{"formula": "C12H8AgN5Te3", "sg": "C2", "xc": "rVV10", "remark": "doubtful: the cell isn't fully relaxed", "directional harmonic mean hole mass ⟨1/m_h*⟩⁻¹ [m_e]": 0.717}
{"formula": "Cs2MnF5", "sg": "P4/mmm", "xc": "PBEsol", "remark": "not the ground state; doubtful: the gap is so narrow that the bands may be inverted", "directional harmonic mean hole mass ⟨1/m_h*⟩⁻¹ [m_e]": 1.628}
{"formula": "SbInF₆", "sg": "R3̄", "case": "biaxially strained by -1.5% in the (0001) plane", "xc": "PBEsol", "remark": "doubtful", "directional harmonic mean hole mass ⟨1/m_h*⟩⁻¹ [m_e]": 1.515}
{"formula": "Ta₂CaSb₂O₁₁", "sg": "Cm", "xc": "r²SCAN", "remark": "doubtful", "directional harmonic mean hole mass ⟨1/m_h*⟩⁻¹ [m_e]": 5.117}